First-principles data

WIr2Co (#40) / r2SCAN / total magnetic moment per atom: 0.30 Bohr magnetons per atom
VSnSe4 (C2/m), sheet, 1 layer / EV93 / total magnetic moment per atom: 0.18 Bohr magnetons per atom
Ta2CrS6 (#12), 2D sheet, 2L / rVV10 / total magnetic moment per atom: 0.27 Bohr magnetons per atom
(110) Hf2FeCu surface (#123), film 6.6 angstroms in thickness / HSE12 / total magnetic moment per atom: 0.07 Bohr magnetons per atom
Pt5In, thin film exposing the (010) face, ~8 Å thick ({110} of the parent cubic lattice), outermost Pt replaced by Rh / HISS (remark: doubtful) / total magnetic moment per atom: 0.56 Bohr magnetons per atom
Pu2Zn3Ga (#166) / TM / total magnetic moment per atom: 1.81 Bohr magnetons per atom
Mg2CoBr6 (#162), 2D sheet, number of layers: 1 / HSEsol / total magnetic moment per atom: 0.33 Bohr magnetons per atom
(001) Co3PtNi2 surface (#141), film 10.5 angstroms in thickness / PBEsol / total magnetic moment per atom: 1.20 Bohr magnetons per atom
SrCuNiF6 (C2), (100) surface, 5.4 Å film / HISS / total magnetic moment per atom: 0.33 Bohr magnetons per atom
(010) TiNiSi-type MnNiGe surface, film 7.3 angstroms in thickness / HSE06 / total magnetic moment per atom: 1.45 Bohr magnetons per atom
TiVRuSn (#216) / vdW-DF-cx / total magnetic moment per atom: 0.72 Bohr magnetons per atom
Ta2Nb3Fe (Cm) / r2SCAN / total magnetic moment per atom: 0.08 Bohr magnetons per atom